Simulation summary

## Zr2AuZn6 (P-3m1)
r²SCAN results
electric field gradient V<sub>zz</sub> at Zr: 4.56 ×10²¹ V/m²
Zr quadrupolar asymmetry parameter η<sub>Q</sub>: 0.00
Zr quadrupolar coupling magnitude: 19.4 MHz
highest Zr NQR frequency: 5.82 MHz
electric field gradient V<sub>zz</sub> at Zn: 1.89 ×10²¹ V/m²
Zn quadrupolar asymmetry parameter η<sub>Q</sub>: 0.99

## AlHfLaPt<sub>2</sub> (I-4m2)
r²SCAN results
bandgap calculated with spin–orbit coupling (SOC): 0.00 eV

## Se<sub>8</sub>SnTi<sub>4</sub> (R-3m)
r²SCAN results
Ti–Se nearest-neighbor distance: 2.57 Å
Sn–Se nearest-neighbor distance: 2.89 Å

## Ga<sub>3</sub>N<sub>8</sub>Sr<sub>8</sub> (C2/m)
r²SCAN results
bulk modulus of elasticity: 57.3 GPa

## F<sub>2</sub>O<sub>4</sub>Pb<sub>2</sub>S (C2/c)
r2SCAN shifted to the HSE06 gap + SOC results
RI (long-wavelength limit): 1.91
optical permittivity ε<sub>opt</sub>: 3.64
refractive index n (λ = 589 nm): 1.95
optical birefringence (λ → ∞): 0.021
refractive-index anisotropy at 589 nm: 0.023
constringence: 30
measured: refractive index = 1.872 (grandreefite, single crystal, at 589 nm, least principal value)

## C<sub>5</sub>H<sub>5</sub>CoN<sub>7</sub>O<sub>2</sub> (P2<sub>1</sub>/c)
r2SCAN+rVV10 results
mean atoms-in-molecules (AIM) basin volume for Co: 9.8 Å^3
mean atoms-in-molecules (AIM) basin volume for C: 9.4 Å^3
mean atoms-in-molecules (AIM) basin volume for O: 16.5 Å^3
mean atoms-in-molecules (AIM) basin volume for N: 12.6 Å^3
mean atoms-in-molecules (AIM) basin volume for H: 4.2 Å^3

## GaAl4Sb5 (Imm2)
r2SCAN+rVV10 results
bulk modulus of elasticity: 57.1 GPa

## Ac<sub>3</sub>B<sub>2</sub>LiO<sub>8</sub> (P-3m1)
r²SCAN results
electron density-of-states effective mass: 1.5 mₑ
conduction-band effective DOS at 300 K: 4.7e+19 cm^-3
ΔE to next CB: 0.00 eV
effective hole mass: 1.6 mₑ
m*<sub>DOS</sub>,h: 2.6 mₑ
effective density of states at the valence band edge at 300 K: 1.1e+20 cm^-3